DFT results

| Crystal | Symmetry | Case | Functional | Result |
|---|---|---|---|---|
| zirconium titanium selenide (ZrTiSe₄) | P-3m1 | 2/2 SL | PBE+D3(BJ) | density of states within about 0.4 eV of the Fermi level 0.274 states/eV per atom |
| Ge1 Pd2 Si1 | Pmc2₁ | 3/3 SL | PBEsol | mean distance from Si to its 8 nearest neighbours 2.576 Å |
| As1 Ca4 O1 P1 | I4mm | 1/1 SL | PBEsol | density 3.084 g/cm³; mean distance to the nearest neighbour 2.533 Å; lattice constant a 4.481 Å; lattice constant c 15.14 Å; mean distance from P to its 9 nearest neighbours 3.085 Å; mean distance from As to its 9 nearest neighbours 3.124 Å |
| Ge1 Ni1 Pd1 Si1 | Pm | 1/1 SL | MACE-MPA-0 (machine-learned potential) | bulk modulus 137 GPa |